1. α-cristobalite SiO2(101) with a single-silanol density of 4.9 nm⁻², reaction O-SiH2(OH)* + H2O → O-SiH(OH)2* + H2 (co-reactant's ligand exchange; following O-H* + SiH2(NEt2)2 → O-SiH2(NEt2)* + HNEt2 and then O-SiH2(NEt2)* + H2O → O-SiH2(OH)* + HNEt2; the grafted Si is bonded to one O of the surface), computational cell spanning 1.63 nm^2: transition-state theory on r2SCAN+rVV10 (remark: this method missed its lab check on barriers; a higher saddle may lie on the way) common logarithm of the rate coefficient in s⁻¹ for reaction from the adsorbed state at T = 300 °C 0.1, common logarithm of the rate coefficient in s⁻¹ for reaction from the adsorbed state at T = 400 °C 1.7